In the lab, InAgSe2 (I-42d) shows a refractive index of 2.62 (chalcopyrite, at 10600 nm) and a size of the birefringence of 0.003 (ne > no). According to r2SCAN+rVV10 with independent particles and G0W0's gap, tetragonal InAgSe2 (r2SCAN+rVV10 optimized structure) (remark: at long wavelengths) has a refractive index of 2.71 and a birefringence of 0.00863.